Computed values

We ran r²SCAN on Al on Si's site with added H near the interface of nitrided SiO2 on the polar faces of 4H-SiC (5.8 Å into the 4H-SiC from interface 1, the Si face, (0001), of 4H-SiC against nitrided SiO2) (remark: one site in one model; shallow levels aren't counted) and found that its thermodynamically stable charge state with EF at the 4H-SiC valence band maximum is 0.00 e and its stable charge state at the CBM of 4H-SiC is -2 e.